DFT results

In2Ga6P6SbAs (P1) by LDA => mean electron mass 0.06 electron masses
Zn5Se2Te3 (R3m) by PBEsol+U => mean electron mass 0.11 electron masses
ordered W0.5Mo0.5SSe (Cm, monoclinic), 2D sheet, 2 layers by r2SCAN+D3(BJ) (remark: doubtful) => mean electron mass 0.46 electron masses
Ti2SnGeO8 (Immm) by r2SCAN => mean electron mass 0.67 electron masses
ordered YSc1.5Al0.5N3 (Cm, monoclinic) by PBE => mean electron mass 0.23 electron masses
ordered Sr1.5Ca0.5ZnN2 (Amm2, orthorhombic) by PBEsol => mean electron mass 0.34 electron masses
ordered Cs0.5Rb0.5CdBr3 (Fm-3m, cubic) by WC => mean electron mass 0.14 electron masses
ordered AlP0.2Sb0.8 (Imm2, orthorhombic) by PBEsol => mean electron mass 0.41 electron masses
ordered MgSn0.5Ge2.5O4 (Pm, monoclinic) by WC => mean electron mass 0.44 electron masses
AgCuCl2 (P3m1) by PBE => mean electron mass 0.20 electron masses
SnPtS2Se2 (P2/m, monoclinic), 2D sheet, 3 layers by LDA => mean electron mass 1.12 electron masses
P2S3 (P-1, triclinic) by GLLB-SC (remark: doubtful) => mean electron mass 1.12 electron masses
In2AlGaO6 (R3) by PBE => mean electron mass 0.21 electron masses
K2TaBiO6 (Fm-3m, cubic) by PBE (remark: doubtful: the gap is so narrow that the bands may be inverted) => mean electron mass 0.25 electron masses
bulk Janus 3R-MoSSe, 2D sheet, 1 layer by PBE+D3(BJ) (remark: doubtful) => mean electron mass 0.55 electron masses
La2Zr2O7 pyrochlore by LAK => mean electron mass 1.14 electron masses
Hg2GeO4 (Fddd, orthorhombic) by PBE+D3(BJ) => mean electron mass 0.45 electron masses
Lu2SO2 (Ima2) by r2SCAN+D3(BJ) => mean electron mass 0.51 electron masses
Tl2SrPbI6 (C2/m, monoclinic) by GLLB-SC => mean electron mass 0.41 electron masses
YSc2Al3N6 (Cm, monoclinic) by r2SCAN => mean electron mass 0.54 electron masses
ordered GeSb2Se1.5Te2.5 (Cm, monoclinic) by r2SCAN+rVV10 (remark: doubtful) => mean electron mass 0.23 electron masses
MgZnGeO4 (Imma, orthorhombic) by PBE => mean electron mass 0.26 electron masses
ordered Hg0.25Mg0.625Zn0.125S0.5Se0.5 (P1, triclinic) by PBE => mean electron mass 0.17 electron masses
SnPS3 (R-3, rhombohedral), 2D sheet, 1 layer by LDA => mean electron mass 0.81 electron masses